DFT results

| Crystal | Space group | Functional | Result | experiment |
|---|---|---|---|---|
| MoZr2C2N | P3m1 | GGA-PBEsol | theoretical Eg 0.0 eV | - |
| LiNbO3-type zinc metastannate | R3c | GGA-PBEsol | theoretical smallest direct gap 1.254 eV | band gap = 3.4 eV |
| Mg2HgIn2Pb | Pm | LDA | volume per atom 23 Å³ per atom | - |
| ZrSi4C5 | R3m | SevenNet-l3i5+D3(BJ) (machine-learned potential) | lowest optical phonon frequency at Γ (imaginary shown as negative) 59.53 cm-1 | - |